r2SCAN+rVV10 predicts that molysite (FeCl3) has an E_f of -1.15 eV per atom. As measured, it has a formation enthalpy of -391.2 kJ/mol (298 K). DFT (r2SCAN) predicts that NaLu2AuO4 in P-3m1 has a high-frequency dielectric constant ε_∞ (r2SCAN) of 4.54. PBE+U predicts that RbCrCl3 in P3_121 has a V/N of 26.9 Å³ per atom. DFT (r2SCAN) predicts that Sr2Fe3NiAs4 in Ccce has a maximum atomic magnetic moment μ_max of 2.83 μB, a μ_0M of 0.00 T, a magnitude of the spin polarisation P at the Fermi energy of 0.0 % and an energy of the lowest non-ferromagnetic order relative to the ferromagnetic state of -201 meV per magnetic atom. DFT (r2SCAN) gives Na2EuScO4 in Cm a net spin moment of 0.75 Bohr magnetons per atom. DFT (r2SCAN) gives TiP2Se3S3 in P-3 a net spin moment of 0.00 Bohr magnetons per atom. DFT (r2SCAN) gives KCr2H5 in Imm2 a V/N of 11.7 Å³ per atom. r2SCAN+rVV10 predicts that BaFeO2(OH) in Ima2 has a maximum atomic magnetic moment μ_max of 3.67 μB, a μ_0M of 0.00 T and an energy of the lowest non-ferromagnetic order relative to the ferromagnetic state of -321 meV per magnetic atom.